The (011) surface of Pb4ZnTiNb2O12 (Pm) was studied in r2SCAN meta-GGA (remark: may be polar), where its surface formation energy equals 1.00 J/m2. Within r2SCAN+rVV10, the (3 1 1) face of BiGa8As7 (#216) is found to have a surface formation energy of 0.87 J/m2.